DFT results

Task: estimate the r2SCAN with HSE06 band edges result for Zr<sub>Zn</sub> in Zn<sub>4</sub>SeS<sub>3</sub> in P-43m (atomically ordered alloy, growth limit most favourable to defect formation, zirconium and zinc chemical potentials of -1.83 and -0.07 eV, respectively, measured from the elements) (remark: not checked against measurements).
Answer: formation energy in the +2 charge state with the Fermi level at the valence band maximum -1.34 eV, formation energy in the +1 charge state with the Fermi level at the valence band maximum 0.28 eV, formation energy in the 0 charge state with the Fermi level at the valence band maximum 2.80 eV, formation energy in the -1 charge state with the Fermi level at the valence band maximum 5.89 eV, formation energy in the -2 charge state with the Fermi level at the valence band maximum 9.34 eV and formation energy (E<sub>F</sub> = E<sub>g</sub>/2) 1.69 eV

Q: What does r2SCAN with HSE06 band edges give for Pd<sub>Si</sub> in diamond cubic silicon (under the most favourable growth conditions for the dopant, Δμ_Pd = -1.02 eV and Δμ_Si = 0 eV relative to the elemental phases) (remark: not checked against measurements)?
A: The formation energy in the +2 charge state with the Fermi level at the valence band maximum is 1.73 eV and the formation energy in the +1 charge state with the Fermi level at the valence band maximum is 1.75 eV.

Q: What does r2SCAN with HSE06 band edges give for Ir<sub>Ga</sub> in gallium aluminum phosphide GaAl<sub>3</sub>P<sub>4</sub> in P-43m (atomically ordered alloy, growth limit most favourable to defect formation, iridium and gallium chemical potentials of -1.21 and -0.42 eV, respectively, measured from the elements) (remark: not checked against measurements)?
A: The formation energy in the +2 charge state with the Fermi level at the valence band maximum is 1.76 eV, the formation energy in the +1 charge state with the Fermi level at the valence band maximum is 2.15 eV, the formation energy in the 0 charge state with the Fermi level at the valence band maximum is 3.17 eV, the formation energy in the -1 charge state with the Fermi level at the valence band maximum is 4.63 eV, the formation energy in the -2 charge state with the Fermi level at the valence band maximum is 7.04 eV and the formation energy (E<sub>F</sub> = E<sub>g</sub>/2) is 3.17 eV.

Task: estimate the r2SCAN with HSE06 band edges result for Fe<sub>Si</sub> in zircon-type ZrSiO<sub>4</sub> (under the most favourable growth conditions for the dopant, Δμ_Fe = -2.59 eV and Δμ_Si = -7.11 eV relative to the elemental phases) (remark: not checked against measurements).
Answer: formation energy in the +2 charge state with the Fermi level at the valence band maximum -0.65 eV, formation energy in the +1 charge state with the Fermi level at the valence band maximum 0.04 eV, formation energy in the 0 charge state with the Fermi level at the valence band maximum 1.70 eV, formation energy in the -1 charge state with the Fermi level at the valence band maximum 4.07 eV, formation energy in the -2 charge state with the Fermi level at the valence band maximum 9.21 eV and formation energy (E<sub>F</sub> = E<sub>g</sub>/2) 0.85 eV

Task: estimate the r2SCAN+rVV10 with HSE06 band edges result for Mn<sub>Sb</sub> in BiSbTe<sub>3</sub> in P2/m (atomically ordered alloy, growth limit most favourable to defect formation, manganese and antimony chemical potentials of -1.18 and -0.21 eV, respectively, measured from the elements) (remark: an unsure finite-size correction; not checked against measurements).
Answer: formation energy in the -1 charge state with the Fermi level at the valence band maximum 0.45 eV and formation energy (E<sub>F</sub> = E<sub>g</sub>/2) 0.15 eV

Task: estimate the r2SCAN+rVV10 with HSE06 band edges result for Ti<sub>i</sub> in Al<sub>2</sub>SbAs in P-4m2 (ordered phase of the alloy, optimal growth conditions for incorporation, Ti chemical potential -1.17 eV relative to its elemental reference) (remark: a lower state may be missing; an unsure finite-size correction; not checked against measurements).
Answer: formation energy in the +3 charge state with the Fermi level at the valence band maximum 1.04 eV

Task: estimate the r2SCAN with HSE06 band edges result for Ti<sub>i</sub> in ordered inverse spinel zinc orthostannate in P4<sub>1</sub>22 (dopant-favourable growth limit, μ_Ti − μ_Ti(elemental) = -4.46 eV) (remark: a lower state may be missing; an unsure finite-size correction; the guest may have taken a host atom's site; not checked against measurements).
Answer: formation energy in the +4 charge state with the Fermi level at the valence band maximum -7.33 eV and formation energy (E<sub>F</sub> = E<sub>g</sub>/2) -0.79 eV

Task: estimate the HSE06 result for Hf<sub>Ta</sub> in B-tantala (chemical potentials referenced to the elemental phases) (remark: a hybrid suits this metal reservoir poorly; not checked against measurements).
Answer: formation energy in the +1 charge state with the Fermi level at the valence band maximum 0.10 eV